Computed values

Calculations on AgZnRh4Sc2B [No. 107] with MACE-MPA-0 (machine-learned potential) yield a V/N of 15 A^3/atom.

With r2SCAN, we obtain for the Ca-La-Pt compound Ca2LaPt2 [No. 139] a V/N of 26 A^3/atom.

Calculations on the Ba-Mn-Al-In compound Ba2Mn2Al5In [No. 139] with HSE06 yield a V/N of 22 A^3/atom.

Calculations on SbVO4 [I41/a] with LDA yield a V/N of 12 A^3/atom.

With HSE06, we obtain for Al3AgAs2Te2 [No. 115] a V/N of 27 A^3/atom.

With HSE06, we obtain for AuCuGa2O4 [P-6m2] a V/N of 12 A^3/atom.

With EAM (force field), we obtain for the Al-Mo compound AlMo6 [No. 12] a V/N of 16 A^3/atom.

Calculations on CeAgSi2 [Cmcm] with PET-OMat-S (machine-learned potential) yield a V/N of 19 A^3/atom.

With HSE06, we obtain for Rb2TeCl2Br4 [No. 87] a V/N of 35 A^3/atom.

Calculations on HgMg2TeSSe [Pm] with MACE-MPA-0 (machine-learned potential) yield a V/N of 30 A^3/atom.

Calculations on tin zinc mercury sulfide (SnZn2HgS4) [No. 111] with HSE06 yield a V/N of 24 A^3/atom.

With PBEsol, we obtain for palladium telluride (Pd8Te) [No. 139] a V/N of 15 A^3/atom.

With SG4, we obtain for titanium chromium silicide (Ti2CrSi2) [No. 127] a V/N of 14 A^3/atom.

Calculations on the Ca-Rh-Zn compound Ca2RhZn3 [No. 194] with PBEsol yield a V/N of 18 A^3/atom.

Calculations on magnesium cadmium hafnium nitride (MgCd2Hf3N6) [No. 157] with r2SCAN yield a V/N of 13 A^3/atom.

Calculations on Au3AgSn3 [R-3] with PET-MAD-S 1.6 (machine-learned potential) yield a V/N of 24 A^3/atom.